At the PBEsol+D3(BJ) level, Cs2TlSb (space group Imm2) (remark: doubtful: it includes the strain energy of another functional's geometry) shows a formation energy of -0.3 eV/atom.
According to r²SCAN+rVV10, HfTaFe4 (space group F-43m) has a formation energy of -0.2 eV/atom.
According to LAK, Ag2SiS3 (space group Cmc21) (remark: doubtful: it includes the strain energy of another functional's geometry) has a formation energy of -0.5 eV/atom.
At the PET-OMAD-S (machine-learned potential) level, ZrPt6Zn5 (space group Cmmm) shows a formation energy of -0.7 eV/atom.
According to MS0, SrTa4O11 (space group P6322) (remark: doubtful: it includes the strain energy of another functional's geometry) has a formation energy of -3.1 eV/atom.
According to BEEF-vdW, RuCo4In2Ga (space group I4mm) (remark: doubtful: it includes the strain energy of another functional's geometry) has a formation energy of 0.2 eV/atom.
According to DFT-PBEsol, BaCa3Co2Na2N2 (space group Fmmm) has a formation energy of -0.2 eV/atom.
According to PET-OMat-S (machine-learned potential), pyrite-type GeN2 (space group Pa-3) has a formation energy of 0.2 eV/atom.
According to DFT-PBEsol, TiNb2N3 (space group P-6m2) has a formation energy of -1.4 eV/atom.
At the r²SCAN+rVV10 level, RuCoGaGe (space group F-43m) shows a formation energy of -0.2 eV/atom.
According to PET-OMAD-S (machine-learned potential), CuZnAs (space group F-43m) has a formation energy of 0.0 eV/atom.
At the DFT-PBEsol level, CaPdMnGe2 (space group I-4m2) shows a formation energy of -0.5 eV/atom.
According to PET-OMat-S (machine-learned potential), Ca4Zn3In (space group I4/mmm) has a formation energy of -0.3 eV/atom.
At the DFT (LDA) level, TiMo3 (space group Cmmm) (remark: doubtful: it includes the strain energy of another functional's geometry) shows a formation energy of -0.1 eV/atom.
At the DFT-r2SCAN level, Ir7NiSn3Ge (space group Cm) shows a formation energy of 0.0 eV/atom.
According to MACE-MPA-0 (machine-learned potential), CrRh2 (space group P-62m) has a formation energy of -0.1 eV/atom.
According to rVV10, Ag2Cu4BiAsSe8 (space group Amm2) has a formation energy of -0.1 eV/atom.
According to vdW-DF2, ScHfP2 (space group R-3m) (remark: doubtful: it includes the strain energy of another functional's geometry) has a formation energy of -1.4 eV/atom.
At the rVV10 level, AtBr3 (space group Cmc21) shows a formation energy of -0.5 eV/atom.
At the DFT-PBEsol level, MnFe4Ge3 (space group Im-3m) shows a formation energy of -0.2 eV/atom.
According to DFT-PBEsol, Hf3ZrNi4Ga2Sb2 (space group C2) has a formation energy of -0.7 eV/atom.
At the DFT-PBEsol level, Zn3PbS4 (space group Pm-3m) shows a formation energy of -0.4 eV/atom.
According to vdW-DF3-opt2, La5RuTe4 (space group I4/m) (remark: doubtful: it includes the strain energy of another functional's geometry) has a formation energy of -1.3 eV/atom.
According to MACE-MPA-0 (machine-learned potential), LaAuSTe (space group R-3m) (remark: doubtful: it includes the strain energy of another functional's geometry) has a formation energy of -1.3 eV/atom.